Calculated properties

beta-N4Si3, S_{N}, N 2c site on the threefold axis, -1 charge state by hybrid DFT (HSE06) (remark: its small supercell probably lowers the symmetry) → on-site IFC of S (softest axis) 8.3 eV/Å², on-site force constant of S along the intermediate principal axis 22.7 eV/Å², on-site IFC of S (stiffest axis) 28.8 eV/Å²